Simulation summary

compound, symmetry, theory, remark, result, experiment
cesium molybdenum fluoride CsMoF4, #123, r²SCAN+U, -, atomic volume 19.3 Å3/atom, -
Rb-Pt-Tl compound RbPt4Tl, #65, r²SCAN, -, ρ_calc 13.16 g/cm^3; formation energy ΔE_cp relative to the most competing phases 32 meV/atom; Fermi-level density of states 0.36 per eV per atom, -
potassium vanadium oxide KV4O10, #12, r²SCAN+U, the magnetic order is undecided, net magnetization 0.07 μ_B/atom, -
ordered Hg2Br0.5Cl0.5, #160, r²SCAN+D3, -, formation enthalpy -0.40 eV/atom, -
TlSbO3, #227, r²SCAN, -, formation enthalpy -1.32 eV/atom, -
P2S6Br2, #5, r²SCAN+D4, -, ρ_calc 2.12 g/cm^3; formation energy ΔE_cp relative to the most competing phases 32 meV/atom, -
thallium tin sulfide Tl4SnS4, #4, r²SCAN, -, ρ_calc 6.49 g/cm^3; formation energy ΔE_cp relative to the most competing phases 16 meV/atom; atomization energy per atom 3.09 eV/atom, Tl4SnS4 (monoclinic): density = 6.89 g/cm³
MgS2O7, C2/c, GGA-PBE, -, net magnetization 0.00 μ_B/atom, -
BiPoI, P3m1, r²SCAN+rVV10, -, atomic volume 39.2 Å3/atom, -
vanadium technetium boride VTcB2, #109, PBEsol+Gutzwiller, -, ratio of the Gutzwiller effective mass to the band mass 1.08; Sommerfeld coefficient γ per formula unit in the Gutzwiller approximation 5.0 mJ/(mol K²); single-component local moment m_rms of the most magnetic site within the Gutzwiller approximation (GA) 1.70 μ_B, -
NaGd2IrS2, P-3m1, r²SCAN, -, atomic volume 23.1 Å3/atom, -
lead titanium rhenium oxide Pb2TiReO6, #87, r²SCAN, -, formation enthalpy -1.96 eV/atom, -
Ca-Tb-Mg compound CaTb2Mg2, #139, GGA-PBE, -, K_0 33 GPa, -
cesium magnesium palladium fluoride Cs2MgPdF6, #139, HSE, -, theoretical minimum direct band gap 3.87 eV, -
Sc2Pt2In, P3m1, r²SCAN, -, net magnetization 0.00 μ_B/atom, -
EuPdAl4, Cmcm, r²SCAN, -, atomic volume 18.9 Å3/atom, -